Calculations on In₅AuSe₈ (space group F4̄3m, cubic) with r²SCAN+rVV10 yield a rms displacement along one axis at 298 K (Au) of 0.208 Å, a rms displacement along one axis at 298 K (In) of 0.142 Å and a rms displacement along one axis at 298 K (Se) of 0.125 Å.

With r2SCAN, we obtain for LiKSi₂O₅ (space group P2₁, monoclinic) a rms displacement along one axis at 298 K (K) of 0.148 Å, a rms displacement along one axis at 298 K (Li) of 0.109 Å, a rms displacement along one axis at 298 K (Si) of 0.081 Å and a rms displacement along one axis at 298 K (O) of 0.106 Å.

Calculations on Hg₂Rh (space group P4/mmm, tetragonal) with r2SCAN yield a rms displacement along one axis at 298 K (Rh) of 0.080 Å and a rms displacement along one axis at 298 K (Hg) of 0.106 Å.

With r²SCAN+rVV10, we obtain for Ga₅AgSe₈ (space group P4̄2m, tetragonal) a rms displacement along one axis at 298 K (Ag) of 0.160 Å, a rms displacement along one axis at 298 K (Ga) of 0.106 Å and a rms displacement along one axis at 298 K (Se) of 0.107 Å.

Calculations on Fe₃O₁₀P₂ (space group P2₁/c, monoclinic) with r²SCAN+U yield a rms displacement along one axis at 298 K (Fe) of 0.072 Å, a rms displacement along one axis at 298 K (P) of 0.068 Å and a rms displacement along one axis at 298 K (O) of 0.096 Å.

Calculations on RbNH2SO3 (space group Pbca) with r2SCAN yield a rms displacement along one axis at 298 K (Rb) of 0.146 Å, a rms displacement along one axis at 298 K (N) of 0.144 Å, a rms displacement along one axis at 298 K (H) of 0.196 Å, a rms displacement along one axis at 298 K (S) of 0.122 Å and a rms displacement along one axis at 298 K (O) of 0.166 Å.

With r²SCAN+rVV10, we obtain for ZrGa₂I₆ (space group R3̄, rhombohedral) a rms displacement along one axis at 298 K (Ga) of 0.193 Å, a rms displacement along one axis at 298 K (Zr) of 0.133 Å and a rms displacement along one axis at 298 K (I) of 0.162 Å.

Calculations on Al₈Mo₃ (space group C2/m, monoclinic) with r2SCAN yield a rms displacement along one axis at 298 K (Mo) of 0.051 Å and a rms displacement along one axis at 298 K (Al) of 0.071 Å.

Calculations on La3MnGaS7 (space group P63) with r2SCAN yield a rms displacement along one axis at 298 K (La) of 0.094 Å, a rms displacement along one axis at 298 K (Mn) of 0.102 Å, a rms displacement along one axis at 298 K (Ga) of 0.093 Å and a rms displacement along one axis at 298 K (S) of 0.095 Å.

Calculations on HfMgO₃ (space group R3̄, rhombohedral) with r2SCAN yield a rms displacement along one axis at 298 K (Mg) of 0.074 Å, a rms displacement along one axis at 298 K (Hf) of 0.059 Å and a rms displacement along one axis at 298 K (O) of 0.072 Å.

With r2SCAN, we obtain for MnBaP₂S₈ (space group P3̄, trigonal) a rms displacement along one axis at 298 K (Ba) of 0.121 Å, a rms displacement along one axis at 298 K (Mn) of 0.085 Å, a rms displacement along one axis at 298 K (P) of 0.087 Å and a rms displacement along one axis at 298 K (S) of 0.108 Å.

With r²SCAN+rVV10, we obtain for In₅CuSe₈ (space group F4̄3m, cubic) a rms displacement along one axis at 298 K (Cu) of 0.138 Å, a rms displacement along one axis at 298 K (In) of 0.122 Å and a rms displacement along one axis at 298 K (Se) of 0.108 Å.

With r2SCAN, we obtain for antifluorite Li₂Se a rms displacement along one axis at 298 K (Li) of 0.130 Å and a rms displacement along one axis at 298 K (Se) of 0.097 Å.

With r²SCAN+rVV10, we obtain for Tl2TeI6 (space group P21/c) a rms displacement along one axis at 298 K (Tl) of 0.234 Å, a rms displacement along one axis at 298 K (Te) of 0.162 Å and a rms displacement along one axis at 298 K (I) of 0.192 Å.

Calculations on Pd3Ag2S (space group P4132) with r2SCAN yield a rms displacement along one axis at 298 K (Pd) of 0.115 Å, a rms displacement along one axis at 298 K (Ag) of 0.119 Å and a rms displacement along one axis at 298 K (S) of 0.094 Å.

With r2SCAN, we obtain for Sn₂Ag₃Ge₃P₆ (space group I4̄3m, cubic) a rms displacement along one axis at 298 K (Ag) of 0.124 Å, a rms displacement along one axis at 298 K (Sn) of 0.094 Å, a rms displacement along one axis at 298 K (Ge) of 0.084 Å and a rms displacement along one axis at 298 K (P) of 0.087 Å.

With r2SCAN, we obtain for chalcocyanite (CuSO₄) a rms displacement along one axis at 298 K (Cu) of 0.095 Å, a rms displacement along one axis at 298 K (S) of 0.076 Å and a rms displacement along one axis at 298 K (O) of 0.102 Å.

With r²SCAN+rVV10, we obtain for B1 NaBr a rms displacement along one axis at 298 K (Na) of 0.152 Å and a rms displacement along one axis at 298 K (Br) of 0.135 Å.

Calculations on Hf2ZrNi4Sb4 (space group I-42m) with r2SCAN yield a rms displacement along one axis at 298 K (Hf) of 0.062 Å, a rms displacement along one axis at 298 K (Zr) of 0.063 Å, a rms displacement along one axis at 298 K (Ni) of 0.070 Å and a rms displacement along one axis at 298 K (Sb) of 0.068 Å.

With r2SCAN, we obtain for HfTa(PO4)3 (space group R3c) a rms displacement along one axis at 298 K (Hf) of 0.067 Å, a rms displacement along one axis at 298 K (Ta) of 0.062 Å, a rms displacement along one axis at 298 K (P) of 0.074 Å and a rms displacement along one axis at 298 K (O) of 0.119 Å.

With r2SCAN, we obtain for FeB-type NiY a rms displacement along one axis at 298 K (Y) of 0.100 Å and a rms displacement along one axis at 298 K (Ni) of 0.110 Å.

Calculations on PdKPS₄ (space group P4₂/mnm, tetragonal) with r²SCAN+rVV10 yield a rms displacement along one axis at 298 K (K) of 0.203 Å, a rms displacement along one axis at 298 K (Pd) of 0.156 Å, a rms displacement along one axis at 298 K (P) of 0.162 Å and a rms displacement along one axis at 298 K (S) of 0.177 Å.

With r²SCAN+U, we obtain for CrMnO₄ (space group Cmcm, orthorhombic) a rms displacement along one axis at 298 K (Mn) of 0.087 Å, a rms displacement along one axis at 298 K (Cr) of 0.077 Å and a rms displacement along one axis at 298 K (O) of 0.101 Å.

With r2SCAN, we obtain for La₆Sb₄O₁₂Te₃ (space group Fd3̄m, cubic) a rms displacement along one axis at 298 K (La) of 0.079 Å, a rms displacement along one axis at 298 K (Sb) of 0.080 Å, a rms displacement along one axis at 298 K (O) of 0.091 Å and a rms displacement along one axis at 298 K (Te) of 0.109 Å.